1. HfZrGeTiO8 [I-4, No. 82]: DFT (r2SCAN) (remark: doubtful: it includes the strain energy of another functional's geometry) ΔE_mix vs. I-4 HfZr2TiO8 and I-4 HfGe2TiO8 -50.57 meV per atom